Calculated properties

| crystal | case | functional | remark | result |
|---|---|---|---|---|
| Ru(chd)(CO)3/N2O thermal ALD process for Ru on Ru(0001) | doses: 10 Pa for 2 s then 100 Pa for 10 s, with 5 s purges, chd: 1,3-cyclohexadiene | a mean-field microkinetic model on RPBE//rev-vdW-DF2 (worse than guessing on published processes) | this model missed its lab check; the model has no sink for the precursor's carbon, so any that stays limits growth; unlimited, CVD-like growth from an endless supply of gas | net Ru growth per cycle (100 °C) 0.80 atoms/nm²; net Ru growth per cycle (200 °C) 150 atoms/nm²; net Ru growth per cycle (400 °C) 15000 atoms/nm² |
| thermal ALD of RuSi on Ru/Si-terminated CsCl-type RuSi(110) from Ru(C6H6)(chd), then SiH4 | doses: 10 Pa for 2 s then 100 Pa for 10 s, with 5 s purges, chd: 1,3-cyclohexadiene | a mean-field microkinetic model on rev-vdW-DF2 (worse than guessing on published processes) | this model missed its lab check; growth from the precursor alone may be false; the model has no sink for the precursor's carbon, so any that stays limits growth; no growth of RuSi, with solid SiC favoured; that may be false, as this functional puts deposition too far uphill; not yet steady | net Ru growth per cycle (400 °C) 0.0072 atoms/nm²; net Si growth per cycle (400 °C) 0.011 atoms/nm² |